r2SCAN+rVV10 predicts that silicon (100)-(2×1) with a single hydrogen on each dimer atom, after 6.8 H per nm² are replaced by iodine (1.18 nm² supercell) (remark: from a provisional projection) has an average I–Si ICOHP of added I bonded to 1 Si of -5.49 eV and an ICOBI-derived mean bond order of I–Si bonds formed by added I having 1 Si in the first coordination shell of 0.96.